DFT results

1. KS (space group P63/mmc), started as wurtzite: AM05 (remark: doubtful: it includes the strain energy of another functional's geometry) energy relative to the P-62m structure 736.3 meV/atom
2. YNiIn (space group C2/m): LAK (remark: doubtful: it includes the strain energy of another functional's geometry) energy relative to the P-62m structure 26.50 meV/atom